{"formula": "Li₂SrCaSb₂ (lithium strontium calcium antimonide)", "sg": "P3̄m1, No. 164", "xc": "r2SCAN+rVV10", "computed least direct gap with spin-orbit coupling [eV]": 1.23}
{"formula": "MgSb2H2F14", "sg": "Pnma", "xc": "r2SCAN", "computed least direct gap with spin-orbit coupling [eV]": 5.80}
{"formula": "Ba-Sr-Bi compound Ba₂SrBi₂", "sg": "Ibam, No. 72", "xc": "r2SCAN+rVV10", "computed least direct gap with spin-orbit coupling [eV]": 0.50}
{"formula": "Tl₂PbThS₄ (thallium lead thorium sulfide)", "sg": "P2/m, No. 10", "xc": "r2SCAN+rVV10", "computed least direct gap with spin-orbit coupling [eV]": 1.48}
{"formula": "Sn₄SBr₆", "sg": "C2/m, No. 12", "xc": "r2SCAN+rVV10", "computed least direct gap with spin-orbit coupling [eV]": 1.55}
{"formula": "TlTiHF6", "sg": "P1", "xc": "r2SCAN", "computed least direct gap with spin-orbit coupling [eV]": 4.03}
{"formula": "NaTl₃(SeO₃)₂", "sg": "P3̄m1, No. 164", "xc": "r2SCAN", "computed least direct gap with spin-orbit coupling [eV]": 3.40}
{"formula": "PdThTe2", "sg": "P3m1", "xc": "r2SCAN+rVV10", "computed least direct gap with spin-orbit coupling [eV]": 1.33}